DFT results

Calculations on Zn4Hf3SnO12 (P-1) with r2SCAN (remark: doubtful: the cell and its end members may not have kept one structure) yield an E_mix (ref. ZnHfO3 and ZnSnO3, both Pnma) of 0.043 meV/atom.
With r2SCAN, we obtain for Sn3HfZn4O12 (P-1) (remark: doubtful: the cell and its end members may not have kept one structure) an E_mix (ref. ZnHfO3 and ZnSnO3, both Pnma) of 0.061 meV/atom.